Computed values

| crystal | space group | system | theory | remark | result | observed |
|---|---|---|---|---|---|---|
| H-terminated Si(100)-(2×1) (one H per dimer atom) | - | band of the antisymmetric C-H stretch of CH3 bonded to N (the higher in wavenumber of 2 such; 3 modes per cell) at the reacting site after the step Si-H* + HfCp(NMe2)3 → Si-Hf(C5H5)(NMe2)2* + HNMe2, 1.2 nm² surface cell | DFT-PBEsol | the product may have lower forms | mean length of the stretching bonds 1.105 Å | - |
| bare TiN(100) | - | O atom (bonded to 2 O) of intact adsorbed O3, coverage 0.86 per nm² | r2SCAN ΔSCF on r2SCAN+rVV10 geometries | not checked against measurements; at best metastable, as a reacted form is lower | core-level O 1s binding-energy shift (relative to O bonded to 2 O in gaseous O3, after adding the adsorbate-free surface's work function) -11.70 eV; initial-state part of the O 1s shift (relative to O bonded to 2 O in gaseous O3, after adding the adsorbate-free surface's work function) -6.60 eV; final-state (screening) part of the O 1s shift (relative to O bonded to 2 O in gaseous O3, after adding the adsorbate-free surface's work function) -5.10 eV | - |
| wurtzite ZnO | - | Sc_Zn defect, charge +1, atom: Zn with 4 O at 1.95 to 2.02 Å, 3.2 Å from the defect | HSE06 ΔSCF on r2SCAN geometries | such values missed their lab check, which had only other elements | core-level Zn 2p binding-energy shift (relative to the perfect crystal) 0.54 eV | - |
| reaction Cu(acac)* → Cu* + acac* on Cu(111) | - | acac: acetylacetonate | RPBE//rev-vdW-DF2 | - | activation barrier from the adsorbed reactant 1.08 eV | - |
| wet-etch step in which aqueous F⁻ breaks the Y-O bond of the Y₂O₃ cluster model YF₂(H₂O)-OY(OH)₂(H₂O) | - | extra explicit waters: 3, etchant: 1 M, path: new group binds to the metal first | r2SCAN-D4/SMD//B3LYP-D4 | this method missed its lab check; the change with temperature is unreliable; the metal has fewer neighbors than in many solids, so may react far more easily than its film; the metal may hold too few waters; ωB97M-V's barriers on metals are below measured ones; forms with a further bridge, which can be much lower, were left out | log10 of the Eyring rate per bond in s⁻¹ (80 °C, 1 mol/L of etchant) 6.9 | - |
| reaction La(SiH₃)₃(g) → La(SiH₃)₂(g) + SiH₃(g) | - | - | PBE0-D3(BJ)//ωB97X-D3(BJ) | not checked against measurements | bond dissociation energy at 0 K 2.30 eV | - |
| O adsorbed on Al-terminated NiAl(111) (CsCl structure, one adatom per cell) | - | lateral cell area of 128 Å² | LAK + Boltzmann transport | the same calculation in r2SCAN missed its lab check on pure metals | diffuseness 1 - p of electron scattering (share of drift momentum lost, 0 if specular) 0.802; added resistivity times thickness per surface of a thick film 12.72 μΩ cm nm; diffuse-scattering cross-section per defect 3.0 Å²; rise in resistivity times thickness over the clean surface's, scaled to one defect per nm² 0.48 μΩ cm nm | - |
| TiSi₂ | Fddd | (111) surface, outer planes as cut: Si/Si/Si/Si at depths of 0.0/0.9/1.2/2.2 Å, axes: 4.8 × 8.3 × 8.5 Å | r2SCAN+rVV10//rev-vdW-DF2 | not checked against measurements | work function 4.6 eV | TiSi2 (Fddd): work function 3.95 eV |
| AB-type thermal ALD process (A = [RhCl(PF₃)₂]2, B = SiH₃N(CH₃)₂) for RhSi on Si-terminated RhSi(011) in the MnP structure (lattice constants b < a < c) | - | doses: 10 Pa for 2 s then 100 Pa for 10 s, with 5 s purges | a mean-field microkinetic model on rev-vdW-DF2 (worse than guessing on published processes) | this model missed its lab check; growth from the precursor alone may be false; some by-products' volatility is assumed; saturation is unsure, as dense layers rebuild the surface; self-limited growth, with solid SiP favoured | net Rh growth per cycle (300 °C) 3.3 atoms/nm²; net Si growth per cycle (300 °C) 4.4 atoms/nm² | - |
| the gas-phase dissociative electron attachment e⁻ + BFI2 → BI2⁻ + F | - | - | PBE0-D3(BJ)//ωB97X-D3(BJ) | not checked against measurements | thermochemical threshold energy at 0 K 5.00 eV | - |
| Si₀.₅Ge₀.₅(100)-2×1 with 1 ML of H (one on every dimer atom) | - | C atom (in C9H24HfN3; bonded to 2 H, N and C; one of 3 alike) of the adsorbed product of the step Si-H* + Hf(NEtMe)4 → Si-Hf(NEtMe)3* + HNEtMe, surface concentration Γ = 0.82 nm⁻² | r2SCAN ΔSCF on r2SCAN+rVV10 geometries | its lab check passed, but had no case like this; one random arrangement of the alloy; the product may have lower forms | core-level C 1s binding energy (from the vacuum level of the adsorbate-free surface, calibrated to one measured line) 290.84 eV | - |
| Al | Fm-3m | free-standing 0.66 nm diameter [110] nanowire, 6 atoms per repeat | DFT-r2SCAN | - | mean change in bond length on relaxing from the ideal cut -1.0 %; largest distance between nuclei across the wire 6.0 Å | - |